Calculations on tetragonal Hf₄AlGe (space group I422, tetragonal) with PET-OMat-S (machine-learned potential) yield a mixing enthalpy with respect to I4/mcm Hf₂Ge and I4/mcm Hf₂Al of -29.78 meV atom⁻¹.